DFT results

monoclinic Y2Sc2BBr5 (#12), neutral antisite Sc on the Y sublattice (ScY), 30-atom supercell, referenced to the pure elements by DFT-LDA (remark: doubtful: it includes the strain energy of another functional's geometry) -> energy of formation 0.32 eV
tetragonal lutetium copper silicide (LuCu2Si2) (#139), neutral missing Si atom (VSi), 25-atom supercell, referenced to the pure elements by r²SCAN -> energy of formation 2.12 eV
La3ZrO (Pm-3m), neutral O vacancy, 40-atom cell, from the pure elements by r²SCAN -> energy of formation 7.13 eV
orthorhombic GaS (gallium monosulfide) (#58), neutral missing S atom (VS), S-rich case, periodic cell with 64 atoms by r²SCAN -> energy of formation 2.98 eV
TaVMoRu (P4mm), neutral V vacancy, 32-atom cell, from the pure elements by GGA-PBEsol -> energy of formation 3.36 eV
rhombohedral silver nickel telluride (AgNiTe2) (#166), neutral missing Te atom (VTe), 28-atom supercell, referenced to the pure elements by r2SCAN+rVV10 (remark: doubtful: it includes the strain energy of another functional's geometry) -> energy of formation 1.33 eV
trigonal ZrMo3S5Te3 (#156), neutral antisite Te on the S sublattice (TeS) (site 2 of 5), 36-atom supercell, referenced to the pure elements by MACE-MPA-0 (machine-learned potential) (remark: doubtful: it includes the strain energy of another functional's geometry) -> energy of formation 0.89 eV
ScNbCo4 (F-43m), neutral Sc vacancy, 24-atom cell, from the pure elements by vdW-DF-cx (remark: doubtful: it includes the strain energy of another functional's geometry) -> energy of formation 2.93 eV
K2MgC2O6 (R-3m), neutral H interstitial, 33-atom cell, from the pure elements by GGA-PBEsol -> energy of formation 2.58 eV
trigonal calcium magnesium hydride (Ca4Mg3H14) (#157), neutral missing Ca atom (VCa) (site 2 of 2), 63-atom supercell, referenced to the pure elements by rSCAN (remark: doubtful: it includes the strain energy of another functional's geometry) -> energy of formation 7.26 eV
rhombohedral intermetallic MgPd3In3 (#166), neutral missing Pd atom (VPd), 28-atom supercell, referenced to the pure elements by r²SCAN -> energy of formation 1.11 eV
orthorhombic intermetallic Pt3Sn2 (#63), neutral missing Sn atom (VSn) (8-fold site), Pt-rich case, periodic cell with 30 atoms by r2SCAN+D3(BJ)-ATM -> energy of formation 1.25 eV
monoclinic Zr7TaC4N4 (#6), neutral interstitial O (O_i), 32-atom supercell, referenced to the pure elements by HSE (remark: doubtful: it includes the strain energy of another functional's geometry) -> energy of formation -0.22 eV
Mg3Al2Se6 (R3), neutral Al-on-Mg antisite, 33-atom cell, from the pure elements by DFT-LDA (remark: doubtful: it includes the strain energy of another functional's geometry) -> energy of formation 2.23 eV
HfPd6Al (P4/mmm), neutral Al vacancy, 32-atom cell, from the pure elements by HSE (remark: doubtful: it includes the strain energy of another functional's geometry) -> energy of formation 4.24 eV
monoclinic Mo4S7Te (#8), neutral Te interstitial (Te_i), 24-atom supercell, referenced to the pure elements by optB88-vdW (remark: doubtful: it includes the strain energy of another functional's geometry) -> energy of formation 3.21 eV
In2AlAs3 (P63mc), neutral As-on-In antisite (site 2 of 2), 36-atom cell, from the pure elements by GGA-PBEsol -> energy of formation 1.43 eV
tetragonal calcium rhodium copper antimonide (Ca2Rh3CuSb4) (#115), neutral missing Sb atom (VSb) (site 2 of 3), 30-atom supercell, referenced to the pure elements by HSE (remark: doubtful: it includes the strain energy of another functional's geometry) -> energy of formation 1.96 eV
orthorhombic Cd3ZnSe2Te2 (#38), neutral missing Zn atom (VZn), 32-atom supercell, referenced to the pure elements by PET-OMat-S+D3(BJ) (machine-learned potential) -> energy of formation 2.09 eV
monoclinic intermetallic Nb6Mo5Co (#12), neutral missing Mo atom (VMo) (site 2 of 3), 24-atom supercell, referenced to the pure elements by GGA-PBEsol -> energy of formation 2.96 eV
orthorhombic Mo4C3Si (#25), neutral antisite Si on the C sublattice (SiC) (site 3 of 3), 32-atom supercell, referenced to the pure elements by r²SCAN -> energy of formation 0.54 eV
monoclinic strontium scandium zirconium oxide (Sr2ScZrO6) (#14), neutral antisite Sr on the Sc sublattice (SrSc), 40-atom supercell, referenced to the pure elements by SOGGA (remark: doubtful: it includes the strain energy of another functional's geometry) -> energy of formation 5.64 eV
hexagonal hafnium gallium nitride (Hf3GaN2) (#194), neutral interstitial C (C_i), 48-atom supercell, referenced to the pure elements by HSE (remark: doubtful: it includes the strain energy of another functional's geometry) -> energy of formation 2.38 eV
triclinic Nb2W2S7Te (#1), neutral missing Nb atom (VNb) (4-fold site), 24-atom supercell, referenced to the pure elements by PET-OMat-S (machine-learned potential) (remark: doubtful: it includes the strain energy of another functional's geometry) -> energy of formation 4.77 eV
tetragonal intermetallic Y3ScIn4 (#123), neutral missing Y atom (VY) (14-fold site), 32-atom supercell, referenced to the pure elements by r2SCAN+SOC (remark: doubtful: it includes the strain energy of another functional's geometry) -> energy of formation 1.50 eV
triclinic magnesium lead tin sulfide (MgPb2SnS4) (#2), neutral missing Pb atom (VPb), 32-atom supercell, referenced to the pure elements by LAK (remark: doubtful: it includes the strain energy of another functional's geometry) -> energy of formation 0.77 eV
Hf2TaGe2 (P4/mbm), neutral Ta vacancy, 30-atom cell, from the pure elements by SevenNet-0 (machine-learned potential) -> energy of formation 1.10 eV
hexagonal scandium silver telluride (Sc6AgTe2) (#189), neutral antisite Ag on the Sc sublattice (AgSc) (4-fold site), 27-atom supercell, referenced to the pure elements by r²SCAN -> energy of formation 0.70 eV
trigonal intermetallic Sc3URe8 (#156), neutral missing Re atom (VRe) (site 3 of 4), 36-atom supercell, referenced to the pure elements by PET-OMat-S (machine-learned potential) -> energy of formation 2.70 eV
trigonal barium lanthanum palladium arsenide (BaLaPd2As2) (#164), neutral interstitial O (O_i), 24-atom supercell, referenced to the pure elements by SevenNet-0 (machine-learned potential) -> energy of formation -2.21 eV
tetragonal intermetallic SrCa2Au (#123), neutral missing Ca atom (VCa), 32-atom supercell, referenced to the pure elements by OFR2 (remark: doubtful: it includes the strain energy of another functional's geometry) -> energy of formation 1.39 eV
tetragonal intermetallic RhZn2Ga (#123), neutral antisite Rh on the Zn sublattice (RhZn), 32-atom supercell, referenced to the pure elements by r²SCAN -> energy of formation -1.23 eV